Calculated properties

[r²SCAN+rVV10] InP(100)-(2×2), ending in P dimers with one H each, etch step *In + *PH + HCl(g) + H2O(g) → *In-Cl + *PH-H + H2O(g) (HCl splitting its H-Cl bond over In and PH, with H2O as the proton's relay), simulation cell with a 1.39 nm² cross-section parallel to the surface: interatomic In-Cl distance in the activated complex (bond made by the reaction) = 2.80 Å, interatomic O-H distance in the activated complex (bond made by the reaction) = 1.06 Å, interatomic P-H distance in the activated complex (bond made by the reaction) = 1.89 Å, Cl-H separation at the saddle point (bond broken in the reaction) = 1.79 Å, O-H separation at the saddle point (bond broken in the reaction) = 1.11 Å, lower bound on the imaginary frequency of the transition state = 154 cm-1